Computed values

At the PBE level, trigonal Fe5Co (#164) shows an enthalpy of formation of 0.13 eV per atom. According to PBE, monoclinic zinc pyroarsenate (#12) (+2.4% (010) biaxial strain) has a cell parameter a of 6.939 angstrom, a length of lattice vector b of 8.396 angstrom, a c-axis length of 4.992 angstrom, a theoretical density of 4.637 g/cm3, a mean nearest-neighbour distance of 1.779 angstrom and a minimum first-shell distance around As of 1.711 angstrom. According to r2SCAN+D4, zinc-blende indium nitride has a Voigt–Reuss–Hill shear modulus of 54.86 GPa, a VRH-averaged elastic modulus E of 145.7 GPa, an elastic tensor component C11 of 179.2 GPa, an elastic tensor component C12 of 122.5 GPa and an elastic tensor component C44 of 85.25 GPa. At the HSE06 level, orthorhombic ZrPN3 (#38) shows a calculated lowest direct bandgap of 1.525 eV. At the PBE level, orthorhombic Ag3CuNi2Sn2 (#38) (remark: doubtful: it includes the strain energy of another functional's geometry) shows an enthalpy of formation of 0.08 eV per atom. At the PET-MAD-S 1.6 (machine-learned potential) level, InAlP2 (P3m1) (-2% biaxial strain in the (11-20) plane) shows a strain energy of 8.027 meV per atom and an average in-plane stress (tensile positive) of -2.848 GPa. According to MACE-MPA-0 (machine-learned potential), rhombohedral LaY3O6 (#155) (R3 ordering, 38% unlike pairs) has a volume per atom of 15.6 Å^3/atom. According to PBE, hexagonal LaCo3NiB (#191) has an enthalpy of formation of -0.25 eV per atom.